Computed values

Calculations on the gas-phase dissociation AlCl2(OtBu)⁻ → AlCl2⁻ + OtBu with ωB97M-V//ωB97X-D3(BJ) (remark: not checked against measurements) yield a dissociation energy at 0 K of 3.35 eV. With ωB97M-V//ωB97X-D3(BJ), we obtain for the gas-phase dissociation GeMe3(StBu)⁺ → GeMe2(StBu)⁺ + CH3 (remark: not checked against measurements) a dissociation energy at 0 K of 1.31 eV. With ωB97M-V//ωB97X-D3(BJ), we obtain for formation of the H⁺ fragment ion from gaseous H3PO3⁺ by neutral loss of HOPHO2 (parent molecule: phosphonic acid) (remark: not checked against measurements) a dissociation energy at 0 K of 7.74 eV. Calculations on the gas-phase dissociation GaCl2(NC4H8)⁻ → GaCl(NC4H8)⁻ + Cl (ligand: pyrrolidino) with ωB97M-V//ωB97X-D3(BJ) (remark: not checked against measurements) yield a dissociation energy at 0 K of 3.14 eV. Calculations on the gas-phase dissociation ReO2(NMe2)⁻ → ReO2⁻ + NMe2 with ωB97M-V//ωB97X-D3(BJ) (remark: not checked against measurements) yield a dissociation energy at 0 K of 3.25 eV. With ωB97M-V//ωB97X-D3(BJ), we obtain for the dissociation of CrO2Cl(NH2)⁻ into CrO2(NH2) and Cl⁻ in the gas phase (remark: not checked against measurements; unsure, as CCSD(T) disagrees; the double hybrid and the other functionals disagree) a dissociation energy at 0 K of 2.45 eV. Calculations on the gas-phase dissociation ZnH(iPr)⁺ → ZnH + iPr⁺ with ωB97M-V//ωB97X-D3(BJ) (remark: not checked against measurements; unsure, as CCSD(T) disagrees) yield a dissociation energy at 0 K of 1.58 eV. With ωB97M-V//ωB97X-D3(BJ), we obtain for the gas-phase dissociation MoO2Cl(NH2)⁻ → MoOCl(NH2)⁻ + O (remark: not checked against measurements; unsure, as CCSD(T) disagrees; a structure keeps a stray imaginary mode) a dissociation energy at 0 K of 6.59 eV. With ωB97M-V//ωB97X-D3(BJ), we obtain for the dissociation of HCOF⁻ into CHF and O⁻ in the gas phase (remark: not checked against measurements; the ion is at best metastable) a dissociation energy at 0 K of 5.88 eV. Calculations on the gas-phase dissociation BH3(PMe3)⁺ → BH3 + PMe3⁺ with ωB97M-V//ωB97X-D3(BJ) (remark: not checked against measurements) yield a dissociation energy at 0 K of 0.70 eV. Calculations on the gas-phase dissociation AlH2Et⁺ → AlH2⁺ + C2H5 with ωB97M-V//ωB97X-D3(BJ) (remark: not checked against measurements) yield a dissociation energy at 0 K of 1.40 eV. Calculations on the gas-phase dissociation In(NHMe)⁺ → In⁺ + NHMe with ωB97M-V//ωB97X-D3(BJ) (remark: not checked against measurements) yield a dissociation energy at 0 K of 1.18 eV. With ωB97M-V//ωB97X-D3(BJ), we obtain for CF3 neutral loss (Si(CF3)4⁻ → Si(CF3)3⁻, gas phase) (remark: not checked against measurements) a dissociation energy at 0 K of 1.29 eV. Calculations on Br-atom loss from the weakly bound gas-phase complex InBr3(CO)⁻ to give InBr2(CO)⁻ with ωB97M-V//ωB97X-D3(BJ) (remark: not checked against measurements) yield a dissociation energy at 0 K of 2.21 eV. With ωB97M-V//ωB97X-D3(BJ), we obtain for the gas-phase dissociation [(AlF3)2]⁻ (rearranged) → AlF3⁻ + AlF3 (remark: not checked against measurements) a dissociation energy at 0 K of 2.33 eV. Calculations on the gas-phase dissociation Al(O)Me⁺ → AlO + CH3⁺ with ωB97M-V//ωB97X-D3(BJ) (remark: not checked against measurements) yield a dissociation energy at 0 K of 3.72 eV. With ωB97M-V//ωB97X-D3(BJ), we obtain for the gas-phase dissociation SnH3(NEt2)⁻ → SnH2(NEt2)⁻ + H (remark: not checked against measurements; the ion is at best metastable) a dissociation energy at 0 K of 0.91 eV. With ωB97M-V//ωB97X-D3(BJ), we obtain for the gas-phase reaction Ru(CO)2(PF3)⁻ → Ru(CO)2 + PF3⁻ (remark: not checked against measurements) a dissociation energy at 0 K of 3.80 eV. Calculations on the gas-phase dissociation RuF2(OH)⁻ → RuF2⁻ + OH with ωB97M-V//ωB97X-D3(BJ) (remark: not checked against measurements; a ground state's spin is unsure) yield a dissociation energy at 0 K of 2.81 eV. With ωB97M-V//ωB97X-D3(BJ), we obtain for the gas-phase fragmentation [GaH(NH2)]⁺ → [GaH]⁺ + NH2 (remark: not checked against measurements) a dissociation energy at 0 K of 3.81 eV. With ωB97M-V//ωB97X-D3(BJ), we obtain for the gas-phase dissociation SiBr(OMe)3⁻ → SiBr(OMe)2 + OCH3⁻ (remark: not checked against measurements; the ion is at best metastable) a dissociation energy at 0 K of 3.24 eV. With ωB97M-V//ωB97X-D3(BJ), we obtain for the gas-phase reaction InF2Cl⁻ → InFCl⁻ + F (remark: not checked against measurements) a dissociation energy at 0 K of 3.62 eV. With ωB97M-V//ωB97X-D3(BJ), we obtain for the gas-phase dissociation SiH2(vinyl)⁺ → SiH2 + C2H3⁺ (remark: not checked against measurements) a dissociation energy at 0 K of 4.51 eV. Calculations on the gas-phase reaction SbOBr2⁻ → SbBr2⁻ + O with ωB97M-V//ωB97X-D3(BJ) (remark: not checked against measurements; a ground state's spin is unsure) yield a dissociation energy at 0 K of 5.01 eV.